DFT results

FeGaRh₂O₆ [No. 146]
functional: r²SCAN+U
largest atomic magnetic moment: 3.90 Bohr magnetons
spontaneous magnetization: 0.00 T
energy advantage of parallel spin alignment over the best alternative arrangement: -1.6 meV per magnetic atom

Ca₃Cr₂Si₃O₁₂ garnet
functional: r²SCAN+U
largest atomic magnetic moment: 2.46 Bohr magnetons
spontaneous magnetization: 0.00 T
energy advantage of parallel spin alignment over the best alternative arrangement: -1 meV per magnetic atom

Na₃CaFe₂(PO₄)₃ [No. 63]
functional: r²SCAN+U
largest atomic magnetic moment: 3.43 Bohr magnetons
spontaneous magnetization: 0.00 T
energy advantage of parallel spin alignment over the best alternative arrangement: -2 meV per magnetic atom

Zr2TiS3Cl3 [P-1]
functional: r²SCAN+rVV10
largest atomic magnetic moment: 0.91 Bohr magnetons
spontaneous magnetization: 0.00 T
unsigned degree of spin polarisation at EF: 0.00 %
energy advantage of parallel spin alignment over the best alternative arrangement: -68 meV per magnetic atom

InCrS₃ [No. 161]
functional: DFT (r2SCAN)
remark: the magnetic order is undecided
largest atomic magnetic moment: 2.77 Bohr magnetons
spontaneous magnetization: 0.36 T
energy advantage of parallel spin alignment over the best alternative arrangement: 1 meV per magnetic atom

Fe₃Rh₂ [No. 139]
functional: DFT (r2SCAN)
largest atomic magnetic moment: 3.41 Bohr magnetons
spontaneous magnetization: 2.04 T
unsigned degree of spin polarisation at EF: 70 %
energy advantage of parallel spin alignment over the best alternative arrangement: 116 meV per magnetic atom
measured: Fe0.6Rh0.4 (alloy): saturation moment per atom = 2.26 μB (0 K)

Sr₂RhMoO₆ [No. 87]
functional: r²SCAN+U
remark: the magnetic order is undecided
largest atomic magnetic moment: 0.51 Bohr magnetons
spontaneous magnetization: 0.09 T
energy advantage of parallel spin alignment over the best alternative arrangement: 1 meV per magnetic atom

Sr₂LaCu₃O₇ [No. 47]
functional: DFT (r2SCAN)
largest atomic magnetic moment: 0.40 Bohr magnetons
spontaneous magnetization: 0.00 T
unsigned degree of spin polarisation at EF: 0.00 %
energy advantage of parallel spin alignment over the best alternative arrangement: -20 meV per magnetic atom

LiMoOF4 [P4/n]
functional: r²SCAN+U+rVV10
largest atomic magnetic moment: 0.44 Bohr magnetons
spontaneous magnetization: 0.00 T
energy advantage of parallel spin alignment over the best alternative arrangement: -1 meV per magnetic atom

MnCu₅AgBe₃ [No. 99]
functional: DFT (r2SCAN)
remark: the magnetic order is undecided
largest atomic magnetic moment: 2.57 Bohr magnetons
spontaneous magnetization: 0.00 T
unsigned degree of spin polarisation at EF: 0.00 %
energy advantage of parallel spin alignment over the best alternative arrangement: -3.7 meV per magnetic atom

Mn₂HF₃ [No. 84]
functional: DFT (r2SCAN)
largest atomic magnetic moment: 4.21 Bohr magnetons
spontaneous magnetization: 0.00 T
energy advantage of parallel spin alignment over the best alternative arrangement: -71 meV per magnetic atom

HgNbO₂ [No. 187]
functional: DFT (r2SCAN)
remark: the magnetic order is undecided
largest atomic magnetic moment: 0.09 Bohr magnetons
spontaneous magnetization: 0.05 T
unsigned degree of spin polarisation at EF: 54 %
energy advantage of parallel spin alignment over the best alternative arrangement: 2 meV per magnetic atom